Compound	Symmetry	System	Functional	Remark	Result
hydroxylated (0001) surface of α-Al$_2$O$_3$ at a bridging OH coverage of 15.3 nm⁻²	-	band of the antisymmetric Mo-F stretch of F bonded to Mo (3 modes per cell) at the reacting site before the step O-MoF5* + H2O → O-MoF4(OH)* + HF (earlier: MoF6 binds at O-H and loses F as HF), 1.4 nm² cell	r²SCAN+rVV10	such values missed their lab check in r2SCAN+rVV10; less sure, as it couples to atoms that were held	harmonic wavenumber (intensity-weighted mean) 617 cm-1; harmonic wavenumber with D in place of H 615 cm-1
Ge(110) surface with H termination	-	reaction H* + H* → H2(g) (recombinative desorption) at two top atoms that face each other across a trough (Ge-H and Sn-H), 1.36 nm² cell	rev-vdW-DF2//r²SCAN+rVV10	not checked against measurements	reaction energy (to the separated products) 0.85 eV; reaction energy (to the adsorbed products, before desorption) 0.81 eV; desorption energy of the gaseous product 0.04 eV
gaseous NiH2	-	-	ωB97M-V//ωB97X-D3(BJ)	a ground state's spin is unsure	energy of the singlet relative to the triplet 4.8 kJ/mol
In-Ga-Zn oxide (amorphous, 1:1:4 metal atomic ratio)	-	Ga atom (with a share of the trapped electrons; neighbours O at 1.92, 1.93 and 1.94 Å; nearest metal Zn at 2.49 Å; 1.62 Å from the defect) at an O vacancy holding one H (charge -1; as H on metal; the missing O was bonded to 1 Ga and 2 Zn; nearest metals Ga at 1.6 Å, Zn at 1.7 Å, Zn at 2.3 Å, Zn at 3.1 Å and Zn at 3.2 Å)	HSE06 ΔSCF on r²SCAN geometries	not checked against measurements; a learned potential made the glass; metals trap two of the electrons, and in HSE06 such forms are almost never as stable as charge +1; without the cell's charged background, about 0.2 eV higher per unit of positive charge	core-level Ga 2p binding-energy shift (relative to its element's mean in the defect-free film) -0.45 eV
free-standing (001) slab of tetragonal (P42/nmc) Hf$_{0.5}$Zr$_{0.5}$O$_2$ with 2 cation layers	-	indexed on a 3.6 × 3.6 × 5.2 Å cell, Hf and Zr in alternate planes, with 2 H2O taken up on each face per 26 Å² cell	r²SCAN+rVV10	not checked against measurements; it may have no barrier to the lower form; only metastable	energy relative to the bulk monoclinic (P21/c) phase and free H2O at 0 K 93.5 meV per cation; energy above the lowest structure found for this film 158 meV per cation
Ni(C$_2$H$_5$)Cl* → Ni(C$_2$H$_4$)Cl* + H* on the Al-terminated NiAl(100) surface	-	-	rev-vdW-DF2	the barrier may be too low, as DFT didn't follow the whole path	C-H distance in the transition state (breaking bond) 1.62 Å; magnitude of the transition state's imaginary frequency (rigid slab) 816 cm-1; net Bader charge on the adsorbate in the transition state -2.21 e; zero-point correction to the forward barrier -0.09 eV
reaction SiH$_3$Cl* → SiH$_3$* + Cl* on Co/Si-terminated CoSi(100) precovered with 8.5 Cl per nm²	-	1.17 nm² cell	harmonic transition-state theory on RPBE//rev-vdW-DF2	the saddle has no imaginary mode on a rigid slab; the layer rearranges into a higher form than its reference, and a lower one may exist	log10 of the reaction probability per collision from the gas (300 °C, if the layer doesn't block it) -47.4
α-AlF$_3$(01-12) at its sixfold-coordinated site	-	reaction Al(C2H5)* + F* + Zn(C2H5)2(g) → Al(C2H5)2* + ZnF(C2H5)(g) at a top Al atom (originally bonded to 6 F), 1.92 nm² cell	rev-vdW-DF2//r²SCAN+rVV10	not checked against measurements; a state may be metastable	reaction energy of the ligand's uptake 2.03 eV
aqueous cleavage of the Si-Si bond of Si(OH)-Si at a corner of a ten-atom cage cut from silicon and capped with H, as on a (111) face (a cluster model of silicon) by water (helped by H3PO4)	-	3 further explicit waters, etchant at 1 mol/L, associative path	ωB97M-V/SMD//B3LYP-D4	this method missed its lab check	electronic energy of the reactant complex relative to the separated reactants -52.1 kJ/mol; electronic energy of the first transition state relative to the separated reactants (Si-O forms and H transfer) 40.7 kJ/mol; electronic energy of the first intermediate relative to the separated reactants (adduct) 43.3 kJ/mol; electronic energy of the second intermediate relative to the separated reactants (with the bond broken and a new group on the center) 57.1 kJ/mol; electronic energy of the third transition state relative to the separated reactants (2 H transfers) 60.1 kJ/mol; electronic energy of the product complex relative to the separated reactants -109.2 kJ/mol
hexagonal Zr	#194	manganese on a zirconium site at an I2-type (0001) stacking fault	r2SCAN meta-GGA	this method missed its lab check	change in the fault energy per 1% of sites (estimated for a dilute random solution) -7.4 mJ/m²
monolayer of WS2	-	one impact of a neutral 5 eV Cl atom, incident along the normal, on a line that passes 0.49 Å from S at the top and 1.42 Å from W 1.6 Å below the top, slab at 0 K	r²SCAN molecular dynamics	one trajectory, not a mean	kinetic energy of the atoms that stay (at the run's end, after 420 fs) 2.18 eV; gain in potential energy (at the run's end, after 420 fs) 1.26 eV; energy carried off by the damping that stands for the surrounding solid (at the run's end, after 420 fs) 0.29 eV
H-terminated Si(111) (apart from the reaction site)	-	band of the bend of SiH bonded to three Si (4 modes per cell) at the reacting site after the step SiHCl3(g) → SiHCl2* + Cl* (at two neighbouring top atoms (bare Si and bare Si)), 1.2 nm² cell	r²SCAN+rVV10	not checked against measurements; the product may have lower forms	infrared intensity (per cell, field normal to the surface) 0.0 km/mol